Computed values

## Sc₂In₂AlN₅ in #160
r2SCAN results
calculated direct gap E_g,dir: 2.027 eV

## Na2CsS3 in Amm2
PBE results
calculated direct gap E_g,dir: 1.753 eV

## TlGaSe2 in I222, +3% uniaxial strain along [010]
TASK results
calculated direct gap E_g,dir: 1.435 eV

## NaH in #225
PBE results
calculated direct gap E_g,dir: 4.612 eV

## Sb₂Se₂Te in #166, +2% biaxial strain parallel to (0001)
PBE+D2 results
remark: doubtful: the gap is so narrow that the bands may be crossed or inverted
calculated direct gap E_g,dir: 0.085 eV

## wurtzite ZnS in P63mc, started as wurtzite
PBE0@PBE results
calculated direct gap E_g,dir: 4.221 eV
measured: band gap = 3.91 eV (2H, 2 K, gap at Gamma)

## TiSi₂C₃ in #119
HSEsol results
calculated direct gap E_g,dir: 1.639 eV

## ordered Sn₀.₁Si₀.₄Ge₀.₅ in #82, -1% axial strain in the [001] direction
HSE06@PBE results
calculated direct gap E_g,dir: 1.844 eV

## ordered Ge₁.₅Si₁.₅N₄ in #9
HSE06@PBE results
calculated direct gap E_g,dir: 4.790 eV

## BaCdSbF in #129
GW (G₀W₀@PBE) results
calculated direct gap E_g,dir: 0.857 eV

## Li₃CuB₄C₄ in #10, -1.5% axial strain in the [001] direction
PBEsol results
remark: doubtful: the k-points may have missed a band edge, or a crossing of bands
calculated direct gap E_g,dir: 0.497 eV

## In₃GaP₃Sb in #25, under +3.38% shear between [001] and [100]
HSE06 results
calculated direct gap E_g,dir: 0.610 eV